Simulation summary

* Ba3 O5 Sn1 (space group P4̄3m): r2SCAN (remark: doubtful: the cell is unstable against strain in DFT) modulus of rigidity (Hill average) 12.48 GPa, E_VRH 35.38 GPa, elastic tensor component C11 84.99 GPa, elastic tensor component C12 64.23 GPa, elastic tensor component C44 14.12 GPa, isotropic Poisson ratio (VRH) 0.417
* Rb2HgSnSe4 (space group I-42m), on the lattice of K2HgSnSe4: DD-r²SCANH calculated minimum vertical band gap 2.800 eV
* ordered CuIn₀.₅Al₀.₅O₂ (space group P2/m), (100)-plane biaxial strain: +0.5%: PBEsol strain-induced change in total energy 0.332 meV/atom, half-trace of the in-plane stress tensor (compression negative) 1.088 GPa
* Ba1 Bi1 Na1 O6 Ti1 (space group F4̄3m): GW (G₀W₀@PBE) calculated electronic band gap 2.4 eV
* Ag1 K1 O2 (space group C2/m): PBEsol bulk modulus B 48 GPa
* ordered CdS₀.₅Te₀.₅ (space group I4̄2d): mTASK me* 0.17 m_0
* Cu3 O4 Sr1 (space group Cmmm): PBEsol+U (remark: doubtful) highest spin moment of any atom 0.586 μ_B
* SnGeSeTe (space group R3m), +2% uniaxial strain along [0001]: LDA atomic volume 26 Å3/atom
* Pb1 Pt8 (space group I4/mmm): LDA calculated electronic band gap 0.0 eV
* As2 B1 In2 P1 (space group Pm): PBEsol formation enthalpy 0.1 eV/atom
* Ag3 Ni5 Sn4 Zr4 (space group P4̄3m): PBEsol formation enthalpy -0.4 eV/atom
* F6 Pb1 Sr1 (space group R3̄): GAM formation enthalpy -2.8 eV/atom
* Au3Cu (space group Pm-3m): MACE-MPA-0 (machine-learned potential) formation enthalpy 0.0 eV/atom [lab value: Au3Cu (phase not stated): formation enthalpy -16.1 kJ/mol, or -0.0417 eV/atom (298 K)]
* Ge1 Pb1 Te6 (space group P4/mmm): MACE-MPA-0 (machine-learned potential) bulk modulus B 41 GPa
* Cu1 In1 Pb1 S3 (space group Cmcm): r2SCAN formation enthalpy -0.6 eV/atom
* F4 K2 O2 Te1 (space group I4/m), lattice fixed to that of Rb₂TeO₂F₄: PBEsol (remark: doubtful) directionally averaged hole effective mass (harmonic mean) 8.381 m_0